Relaxed structures from a DFT study of the gas-phase oxidative addition IrCl3 + HI → IrHCl3I

They can include metastable forms and fragments. Learned potentials proposed many of the starting structures.

A free molecule (3 Cl, 1 H, 1 I and 1 Ir atoms, triplet), relaxed in ωB97X-D3(BJ):
6
pbc="F F F"
Ir -0.224 0.158 0.099
Cl -0.118 2.218 0.927
Cl 1.269 -0.781 1.634
Cl -1.854 0.421 -1.399
H 0.879 0.391 -0.916
I 0.047 -2.408 -0.344

A free molecule (3 Cl, 1 H, 1 I and 1 Ir atoms, singlet), relaxed in ωB97X-D3(BJ):
6
pbc="F F F"
Ir -0.237 0.162 0.085
Cl -0.102 2.211 0.931
Cl 1.235 -0.781 1.657
Cl -1.834 0.44 -1.441
H 0.879 0.38 -0.92
I 0.057 -2.412 -0.312

The products' complex (3 Cl, 1 H, 1 I and 1 Ir atoms, triplet), relaxed in ωB97X-D3(BJ):
6
pbc="F F F"
Ir -0.156 0.04 0.163
Cl 1.216 -0.593 1.843
Cl -0.277 2.13 0.941
Cl -1.819 0.407 -1.32
I 0.067 -2.297 -0.787
H 0.969 0.314 -0.839
